Simulation summary

[r2SCAN+rVV10] otherwise hydrogen-covered silicon (110) face, gain peak (mostly the Si-H stretch of SiH bonded to three Si) in the infrared difference spectrum (after less before, reacting groups only, field normal to the surface, 20 cm-1 line width) of the step GeH4(g) → GeH3* + H* (at two bonded surface atoms (bare Si and bare Si)), 1.3 nm² cell (remark: not checked against measurements; the product may have lower forms): IR band strength gained per cell, quoted for a single line with the same peak height = 9.3 km/mol